{"compound": "α-cristobalite SiO2(101) slab bearing 4.9 single silanols (≡Si-OH) per square nanometer of surface", "system": "band of the Si-O stretch of O bonded to Si and Zr (one mode per cell) at the reacting site before the step Zr-O-H* + Hf(NMe2)4 → Zr-O-Hf(NMe2)3* + HNMe2 (earlier: ZrCl4 binds at O-H and loses Cl as HCl, then H2O replaces the grafted group's Cl with OH, releasing HCl (three times)), cell area 1.6 nm²", "method": "PBEsol", "remark": "not checked against measurements; rough, from few k-points", "I_IR per cell (in-plane, x + y) [km/mol]": 140}
{"compound": "otherwise hydrogen-terminated Si(110) surface", "system": "band of the Si-H stretch of SiH3 bonded to Si (the higher in wavenumber of 2 such; one mode per cell) at the reacting site after the step SiH3CH3(g) → SiH3* + CH3* (at two bonded surface atoms (bare Si and bare Si)), cell area 1.3 nm²", "method": "r²SCAN+rVV10", "remark": "not checked against measurements; the product may have lower forms", "per-cell infrared absorption intensity for light polarized normal to the surface [km/mol]": 1.2}